Formula	Symmetry	System	Theory	Remark	Result
Co2AuAgSn4	P2/m	neutral Co on the Sn site (next to 2 Ag, 1 Au, 3 Co and 3 Sn), relative to the pure elements, supercell of 32 atoms	r2SCAN+rVV10	doubtful: it includes the strain energy of another functional's geometry	formation energy E_f 1.55 eV
Li2O	Pnma	(010) surface, 6.2 Å film	DFT-PBEsol	-	calculated minimum direct band gap 2.577 eV